- Ca3Al2O6 (R-3m, No. 166): r2SCAN+rVV10 mass density 2.99 g cm⁻³, energy above the convex hull of competing phases 109 meV atom⁻¹, cohesive energy 6.08 eV atom⁻¹ [measured: Ca3Al2O6 (Pa-3): density 3 g/cm³ (specific gravity)]
- Sr3Hg2Sn3 (Cmcm): r2SCAN meta-GGA mass density 6.95 g cm⁻³, energy above the convex hull of competing phases 28 meV atom⁻¹, cohesive energy 2.65 eV atom⁻¹, DOS at the Fermi level 0.09 per eV per atom
- HgGa4As4S (I-4): r2SCAN meta-GGA mass density 5.77 g cm⁻³, energy above the convex hull of competing phases 62 meV atom⁻¹, cohesive energy 2.99 eV atom⁻¹
- Sc5Sb3S (P63/mcm, No. 193): r2SCAN+rVV10 mass density 5.45 g cm⁻³, energy above the convex hull of competing phases -8 meV atom⁻¹, cohesive energy 4.92 eV atom⁻¹, DOS at the Fermi level 0.60 per eV per atom
- Mn3Pd7 (C2/m, No. 12): r2SCAN meta-GGA mass density 10.17 g cm⁻³, energy above the convex hull of competing phases 8 meV atom⁻¹, cohesive energy 4.25 eV atom⁻¹, DOS at the Fermi level 0.51 per eV per atom
- Sb2Te3 (P-3m1, No. 164), spin-unpolarized: r2SCAN+rVV10 mass density 6.23 g cm⁻³, cohesive energy 2.75 eV atom⁻¹ [measured: Sb2Te3 (R-3m): density 6.5 g/cm³ (300 K), cohesive energy 2.53 eV per atom (heats of formation)]
- Mg31WC48 (Cm, No. 8): r2SCAN meta-GGA mass density 2.91 g cm⁻³, energy above the convex hull of competing phases 156 meV atom⁻¹, cohesive energy 5.18 eV atom⁻¹
- HfZr2Ir (I-42m, No. 121): r2SCAN meta-GGA mass density 11.15 g cm⁻³, energy above the convex hull of competing phases 33 meV atom⁻¹, cohesive energy 6.79 eV atom⁻¹, DOS at the Fermi level 0.96 per eV per atom
- InTaS2 (P-6m2, No. 187): r2SCAN meta-GGA mass density 7.14 g cm⁻³, energy above the convex hull of competing phases -36 meV atom⁻¹, cohesive energy 5.07 eV atom⁻¹, DOS at the Fermi level 0.34 per eV per atom
- CaNi5Zn7 (Imm2, No. 44): r2SCAN meta-GGA mass density 7.48 g cm⁻³, energy above the convex hull of competing phases 31 meV atom⁻¹, cohesive energy 2.99 eV atom⁻¹, DOS at the Fermi level 0.38 per eV per atom
- LiCaGaF6 (P-31c): r2SCAN+rVV10 mass density 3.58 g cm⁻³, energy above the convex hull of competing phases -15 meV atom⁻¹, cohesive energy 4.83 eV atom⁻¹
- FeCo2 (P-3m1, No. 164): r2SCAN meta-GGA mass density 8.56 g cm⁻³, energy above the convex hull of competing phases 44 meV atom⁻¹, cohesive energy 4.81 eV atom⁻¹, DOS at the Fermi level 0.67 per eV per atom
- Ge7WTe16 (I-4, No. 82): r2SCAN+rVV10 mass density 5.66 g cm⁻³, energy above the convex hull of competing phases 96 meV atom⁻¹, cohesive energy 3.16 eV atom⁻¹
- DyPd2P2 (I4/mmm): r2SCAN meta-GGA mass density 8.88 g cm⁻³, energy above the convex hull of competing phases 29 meV atom⁻¹, DOS at the Fermi level 0.23 per eV per atom
- CaYSi2 (Pmma, No. 51): r2SCAN meta-GGA mass density 3.42 g cm⁻³, energy above the convex hull of competing phases 34 meV atom⁻¹, cohesive energy 4.61 eV atom⁻¹, DOS at the Fermi level 0.44 per eV per atom
- Hf2NbMn3 (P63/mmc, No. 194): r2SCAN meta-GGA mass density 10.13 g cm⁻³, energy above the convex hull of competing phases 27 meV atom⁻¹, cohesive energy 4.94 eV atom⁻¹, DOS at the Fermi level 0.80 per eV per atom
- ScCu (Pnma, No. 62): r2SCAN meta-GGA mass density 5.11 g cm⁻³, energy above the convex hull of competing phases 26 meV atom⁻¹, cohesive energy 4.21 eV atom⁻¹, DOS at the Fermi level 0.76 per eV per atom
- LiCr2B6 (P6/mmm): GGA-PBEsol mass density 4.36 g cm⁻³, energy above the convex hull of competing phases 19 meV atom⁻¹, DOS at the Fermi level 0.17 per eV per atom
- Mg2Pd3Au (Cmmm): r2SCAN meta-GGA mass density 9.91 g cm⁻³, energy above the convex hull of competing phases -1 meV atom⁻¹, cohesive energy 3.80 eV atom⁻¹, DOS at the Fermi level 0.24 per eV per atom
- AgZn2AlSe4 (I-42m, No. 121): r2SCAN+rVV10 mass density 5.17 g cm⁻³, energy above the convex hull of competing phases 10 meV atom⁻¹, cohesive energy 3.40 eV atom⁻¹
- Mg2HfTa3N6 (P63/mcm, No. 193): r2SCAN meta-GGA mass density 11.30 g cm⁻³, energy above the convex hull of competing phases -19 meV atom⁻¹, cohesive energy 6.71 eV atom⁻¹, DOS at the Fermi level 0.19 per eV per atom
- naquite (FeSi): r2SCAN meta-GGA mass density 6.36 g cm⁻³, energy above the convex hull of competing phases -18 meV atom⁻¹, cohesive energy 4.94 eV atom⁻¹, DOS at the Fermi level 0.33 per eV per atom [measured: density 6.1 g/cm³]
- Y2Rh3Sn5 (Cmc21): r2SCAN+rVV10 mass density 8.64 g cm⁻³, energy above the convex hull of competing phases -18 meV atom⁻¹, cohesive energy 5.14 eV atom⁻¹, DOS at the Fermi level 0.39 per eV per atom
- Al7RuW12O48 (P1, No. 1): r2SCAN meta-GGA mass density 5.12 g cm⁻³, energy above the convex hull of competing phases 26 meV atom⁻¹, cohesive energy 6.37 eV atom⁻¹